Calculated properties

When a neutral Hf-on-Ga antisite (HfGa) (next to 4 Ga, 2 Hf and 6 Ti) in HfTi₅Ga₆ [Immm] (36-atom supercell, referenced to the pure elements) is calculated with r²SCAN+SOC (remark: doubtful: it includes the strain energy of another functional's geometry), the defect formation energy is 1.80 eV.

When a thin film exposing the (010) face of Mg₃In₂Ga (thickness ≈ 14 Å, indexed as {110} in the underlying tetragonal cell, Ge substituted for the outermost Ga) is calculated with PBEsol, the mean distance to the nearest neighbour is 2.943 Å, the height between the outermost atoms is 11.61 Å and the distance from a replaced site to the nearest atom of the rest of the film is 2.847 Å.